Computed values

r2SCAN predicts that an N vacancy near the interface of SiO2 on Si3N4 (4.6 Å into the amorphous Si3N4 from interface 1, at a site bonded to 3 Si) (remark: one site in one model; not converged with the cell's size; the same calculation in HSE06 missed its lab check) has a (+1/0) charge transition level above the a-Si₃N₄ VBM of 1.96 eV.